Simulation summary

Compound & Symmetry & Functional & Remark & Result \\
\hline
barium tin antimonide Ba$_4$SnSb & No. 141 & r2SCAN meta-GGA & metallic, and in good metals electrons carry most of the heat & bulk modulus divided by modulus of rigidity 2.21; longitudinal elastic wave velocity (v$_l$) 2.87 km s⁻¹; shear wave velocity 1.53 km s⁻¹; average sound velocity 1.71 km s⁻¹; T$_{Debye}$ 139 K; amorphous limit of the lattice thermal conductivity 0.25 W/mK \\
Nb-Ni-Rh compound Nb$_2$NiRh$_3$ & No. 65 & r2SCAN meta-GGA & - & ε$_2$^inter(3 eV) 29; ε$_2$^inter(5 eV) 9.8 \\
lacroixite (NaAl(PO$_{4}$)F) & - & r2SCAN + SOC & - & r2SCAN E$_g$ w/ SOC 6.60 eV \\
potassium calcium cobalt chloride KCaCo$_2$Cl$_8$ & No. 2 & HSE06 hybrid DFT & - & computed direct band gap 0.43 eV \\
Pd-Ag-Au compound Pd$_4$AgAu & No. 65 & r2SCAN meta-GGA & - & ρλ along the worst axis 11.6 ×10⁻¹⁶ Ω m² \\
Zr-Co-In compound Zr$_9$Co$_7$In$_{14}$ & No. 225 & r2SCAN meta-GGA & - & ΔH$_f$ -0.3 eV atom⁻¹ \\
LiSiB$_6$ & No. 64 & r2SCAN meta-GGA & - & per-atom electron population of the occupied Si(3p) states 2.6; VBM-referenced center of mass of the occupied Si 3p partial DOS -2.75 eV; per-atom electron population of the occupied B(2p) states 2.5; VBM-referenced center of mass of the occupied B 2p partial DOS -4.83 eV \\
KTl2NpCl8 & P2/m & r2SCAN+rVV10 & - & intraband plasma frequency 0.17 eV; rms band velocity at the Fermi level 0.98 ×10⁵ m/s; minimum unscreened plasma frequency 0.11 eV; highest plasma frequency ω$_p$ in any direction 0.25 eV; current spin polarization 57 % \\
K2NiCl3F & Immm & HSE06 hybrid DFT & - & computed E$_g$ 4.8 eV \\
sodium indium tin chloride NaInSnCl$_4$ & No. 11 & r2SCAN+rVV10 & - & per-atom electron population of the occupied In(5s) states 1.9; VBM-referenced center of mass of the occupied In 5s partial DOS -2.03 eV; per-atom electron population of the occupied In(5p) states 0.8; per-atom electron population of the occupied Sn(5s) states 1.8; VBM-referenced center of mass of the occupied Sn 5s partial DOS -5.13 eV; per-atom electron population of the occupied Sn(5p) states 1.5 \\
cesium gadolinium bismuth sulfide Cs$_2$Gd$_2$Bi$_2$S & No. 139 & r2SCAN+rVV10 & - & ΔH$_f$ -1.2 eV atom⁻¹ \\
PbInCrCl6 & P312 & r2SCAN+U+rVV10 shifted to the HSE06 gap & - & computed absorption edge offset above E$_g$ 0.15 eV; photon energy hν at the 10 per micron onset of direct absorption 2.52 eV; direct optical absorption coefficient α at λ = 589 nm 0.00 per μm; photovoltaic efficiency limit of a 0.5 μm film from direct optical transitions 11.3 % \\
iridium palladium germanide IrPdGe$_2$ & No. 11 & r2SCAN meta-GGA & - & ε$_2$^inter(0.5 eV) 37; ε$_2$^inter(0.75 eV) 30; ε$_2$^inter(1 eV) 23; ε$_2$^inter(1.25 eV) 24; ε$_2$^inter(1.5 eV) 20; ε$_2$^inter(2 eV) 15 \\
Fe-Ir compound FeIr$_2$ & No. 63 & r2SCAN meta-GGA & - & total DOS at the Fermi energy calculated with SOC 0.83 per eV per atom; cohesive energy with SOC 5.85 eV atom⁻¹ \\
V-Cr-Fe compound V$_2$Cr$_8$Fe & No. 12 & r2SCAN meta-GGA & - & V 3d PDOS at E$_F$ (states/eV/V atom) 0.54; Cr 3d PDOS at E$_F$ (states/eV/Cr atom) 0.29; Fe 3d PDOS at E$_F$ (states/eV/Fe atom) 0.80 \\
lithium silver neptunium sulfide Li$_3$Ag$_2$NpS$_6$ & No. 12 & r2SCAN meta-GGA & - & intraband plasma frequency 1.23 eV; rms band velocity at the Fermi level 2.19 ×10⁵ m/s; ρ$_{0λ}$ product 79.2 ×10⁻¹⁶ Ω m²; minimum unscreened plasma frequency 0.52 eV; highest plasma frequency ω$_p$ in any direction 1.87 eV; product of resistivity and electron mean free path along the most favourable axis 39.7 ×10⁻¹⁶ Ω m² \\
zinc nickel gold oxide ZnNiAu$_2$O$_6$ & No. 15 & r2SCAN+U & - & computed E$_g$ (with SOC) 0.00 eV \\
potassium silver tantalum sulfide K$_2$AgTaS$_4$ & No. 70 & r2SCAN+rVV10 & - & electron effective mass 2.10 m₀ \\
bismuth manganese titanium oxide Bi$_2$MnTiO$_6$ & No. 146 & r2SCAN+U shifted to the HSE06 gap & - & photon energy hν at the 1 per micron onset of direct absorption 3.38 eV; computed absorption edge offset above E$_g$ 0.19 eV; photon energy hν at the 10 per micron onset of direct absorption 3.56 eV; direct optical absorption coefficient α at λ = 589 nm 0.00 per μm; photovoltaic efficiency limit of a 0.5 μm film from direct optical transitions 1.7 % \\
tantalum vanadium gallium carbide TaVGaC & No. 186 & r2SCAN meta-GGA & - & per-atom electron population of the occupied Ga(4p) states 2.2; occupied Ga 4p band center relative to the Fermi level -3.46 eV; per-atom electron population of the occupied C(2p) states 3.3; occupied C 2p band center relative to the Fermi level -4.94 eV \\
vanadium aluminum carbide V$_4$AlC$_2$ & No. 63 & r2SCAN meta-GGA & - & R(450 nm) 52 %; R(550 nm) 52 %; R(633 nm) 51 %; R(650 nm) 51 % \\
KZnPuCl6 & P-31c & r2SCAN+rVV10 & - & computed E$_g$ 1.1 eV \\
Hf-Zr-Al compound HfZrAl$_2$ & No. 38 & r2SCAN meta-GGA & - & magnitude of C$_Q$(Zr) 39.8 MHz; highest Zr NQR frequency 11.3 MHz \\
potassium gadolinium palladium oxide KGdPdO$_3$ & No. 12 & r2SCAN meta-GGA & - & stiffness coefficient c$_{11}$ 232 GPa; stiffness coefficient c$_{12}$ 71.6 GPa; stiffness coefficient c$_{13}$ 40.7 GPa; stiffness coefficient c$_{22}$ 280 GPa; stiffness coefficient c$_{23}$ 35.4 GPa; stiffness coefficient c$_{33}$ 88.4 GPa \\